Crystal	Symmetry	Case	Functional	Result
Cs$_2$Ba$_3$Bi$_4$ intermetallic	Pnma	(011) slab	r2SCAN+rVV10	surface energy per unit area 0.52 J/m^2
manganese ruthenium silicide MnRu$_3$Si$_4$	R3	-	r2SCAN	V/N 12.9 A^3/atom
VAu3	Pm-3m	-	r2SCAN+rVV10	V/N 16.8 A^3/atom
Mn3Zn2Ge5	Cmmm	-	r2SCAN	formation energy per atom -0.06 eV atom⁻¹